formula, space group, case, theory, work function [eV]
SrMg6Cd2, P4/mmm, (1 1 3) surface plane, r2SCAN, 3.53
Nb6SnSb, Pm-3, (2 0 1) surface plane, r2SCAN, 4.10